barium nickel fluoride (Cmc21, #36), +0.75% axial strain in the [100] direction / LAK / largest single-site spin moment (m_max): 1.784 Bohr magnetons [experimental value: unstrained BaNiF4 (Cmc21): ordered moment = 2 μB (for Ni, approximate, moments along b)]
ordered MnS0.5Te0.5 (P-6m2, #187), +2.4% shear, axes [11-20] and [0001] / DFT (PBE) / largest single-site spin moment (m_max): 3.926 Bohr magnetons / E(ε) − E(0): 0.500 meV per atom / shear component of the stress tensor: 0.340 GPa
V3Pd2O9 (Cc, #9) / PBE+U / largest single-site spin moment (m_max): 1.020 Bohr magnetons
Li4TaFe3O8 (P2, #3) / DFT (r2SCAN) / largest single-site spin moment (m_max): 4.050 Bohr magnetons
vanadium diselenide, 2D form / HSEsol / largest single-site spin moment (m_max): 1.364 Bohr magnetons
Rb4NiAu6Si2 (R-3m, #166) / DFT (PBE) / largest single-site spin moment (m_max): 0.000 Bohr magnetons
AlFeP2S6, sheet, -2.4% uniaxial strain along a shortest lattice vector / DFT (PBEsol) / largest single-site spin moment (m_max): 2.639 Bohr magnetons / E(ε) − E(0): 4.473 meV per atom / uniaxial membrane stress (negative in compression): -1.954 N/m
iron monosilicide (P63/mmc, #194), relaxed from the NiAs structure type / TPSS (remark: doubtful) / largest single-site spin moment (m_max): 1.090 Bohr magnetons